Q: What does HSE06 give for interstitial H near the Al2O3/Si(001) interface (0.2 Å into the amorphous Al2O3 from interface 1, the upper (001) face of Si against Al2O3, bonded to 1 O at charge +1, bonded to 1 Si at charge -1) (remark: one site in one model; includes a wider rearrangement of the stack; its rebonding leaves an atom further out short of a bond; not converged with the cell's size; its depth differs with its charge; this method missed its lab check)?
A: The U_eff = E(q+1) + E(q−1) − 2E(q) at q = 0 is -0.62 eV.

Task: estimate the r2SCAN+rVV10//rev-vdW-DF2 result for the reaction OH* → H* + O* on Ru/Si-terminated CsCl-type RuSi(110) precovered with 13.4 O per nm² (surface cell area 0.97 nm²) (remark: the same calculation in rev-vdW-DF2 missed its lab check on clean surfaces' barriers; the surface itself rearranges; the layer rearranges into a lower form than its reference; the layer has a lower arrangement that the search missed; the barrier may be too high, as the path starts above the reactants' lowest state; counts from the reactant's rearranged layer; the top may be too high, as its layer is in a higher form than the reactant's; may include a further rebuilding of the surface).
Answer: forward activation barrier from the adsorbed reactant 1.86 eV

Task: estimate the r²SCAN result for an ordinary Ge-Si bond near the interface of SiO2 with Ge(001) (site in the amorphous SiO2 film, 0.2 Å off interface 2, bonds to 2 germanium, 1 oxygen and 1 silicon) (remark: one site in one model; one charge is only metastable; includes a wider rearrangement of the stack; the defect moves or rebonds away from this site; not converged with the cell's size; the same calculation in HSE06 missed its lab check).
Answer: thermodynamic transition level ε(+2/+1) relative to the Ge valence band maximum -0.23 eV

Q: What does HSE06 give for the Zn–Ga complex (Zn_Al–Ga_Al) in wurtzite AlN (charge 0, spin 1/2, about Cs symmetry, nucleus: Ga with 4 N at 1.94 to 1.95 Å, part of the defect, 4.9 Å from the atom with the most spin) (remark: the isotropic part lacks core polarization)?
A: The principal value of A(⁶⁹Ga) closest to zero is -5.26 MHz, the ⁶⁹Ga principal hyperfine coupling constant (second largest in magnitude) is -14.4 MHz and the gallium-69 hyperfine parameter along the principal axis of strongest coupling is -14.6 MHz.

Task: estimate the r2SCAN+rVV10 result for wurtzite Zn0.67Mg0.33O with Se on 4.17% of the anion sites (stress-free, one quasi-random Zn32Mg16O46Se2 cell) (remark: not checked against measurements).
Answer: a-axis lattice constant 3.269 Å and unit-cell parameter c 5.203 Å

Task: estimate the optB88-vdW//rev-vdW-DF2 result for the reaction Rh(acac)(cod)* → Rh(acac)* + cod* on Rh(211) precovered with 7.9 O per nm² (1.78 nm² cell, acac: acetylacetonate, cod: 1,5-cyclooctadiene) (remark: the same calculation in rev-vdW-DF2 missed its lab check on clean surfaces' barriers; the surface itself rearranges; DFT didn't follow the whole path).
Answer: forward activation barrier from the adsorbed reactant 1.29 eV

Q: What does r²SCAN give for monoclinic P21/c HfO2 with 6.25% cation-site Sc doping and 1.56% of O sites vacant for charge compensation (in-plane lattice fixed to the polar phase's (111) plane at +2% biaxial strain, most stable orientation of this phase, one Hf30Sc2O63 special quasirandom structure) (remark: not checked against measurements)?
A: The energy above the polar Pca2_1 film is -16.0 meV per formula unit.

Q: What does r2SCAN + T-matrix and Boltzmann transport give for Mn substituting for In (Mn_In) in bixbyite In2O3 (C2-symmetric In site, charge +1, 3 unpaired electrons, free-carrier scattering excluded) (remark: this method missed its lab check on dopants that give free carriers; the defect's scattering is probably a little low; leaves out scattering by the defect's spin or reorientation)?
A: The concentration of defects at which the phonon thermal conductivity at room temperature falls by 10% is 1.4e+20 per cm³.